Crystal	Symmetry	System	Functional	Remark	Result
baddeleyite (zirconium dioxide)	-	nitrogen–yttrium defect pair (N_O–Y_Zr), charge +1, spin 1/2, on the O site with 3 Zr at a mean 2.09 Å, about C1 symmetry, nucleus: Zr with 7 O at 2.04 to 2.30 Å, 3.14 Å from the atom with the most spin	r²SCAN on HSE06 geometries	-	⁹¹Zr quadrupole coupling constant C_Q -35.7 MHz; integrated spin magnetization in the atom's Voronoi volume 0.012 electrons
zircon-type ZrSiO4	-	phosphorus dopant on a silicon site, charge 0, spin 1/2, about Cs symmetry, nucleus: Zr with 8 O at 2.19 to 2.33 Å, with the most spin	PBEsol on HSE06 geometries	not checked against measurements; this charge is never the stable one; not a gapped ground state in this method	⁹¹Zr quadrupole coupling constant C_Q -35.8 MHz
monoclinic hafnia	P21/c	sulfur–zirconium defect pair (S_O–Zr_Hf), charge -1, spin 1/2, on the O site with 3 Hf at a mean 2.08 Å, about C1 symmetry, nucleus: Zr with 6 O at 2.18 to 2.28 Å and 1 S at 2.40 Å, part of the defect and with the most spin	HSE06	not checked against measurements	⁹¹Zr quadrupole coupling constant C_Q 26.9 MHz; η 0.78
HZO	Pc	aluminum–yttrium defect pair (Al_Hf–Y_Zr), polar orthorhombic phase, Hf and Zr in alternate (001) planes, charge -1, spin 1/2, about C1 symmetry, nucleus: Zr with 7 O at 2.00 to 2.31 Å, 3.2 Å from the atom with the most spin	HSE06	this charge is never the stable one	⁹¹Zr quadrupole coupling constant C_Q 46.0 MHz; η 0.52; integrated spin magnetization in the atom's Voronoi volume -0.003 electrons; d-orbital spin population in the atom's PAW sphere -0.002 electrons